PBE predicts that AgSrN [P4$_2$/mmc] has a V/N of 20 Å3/atom.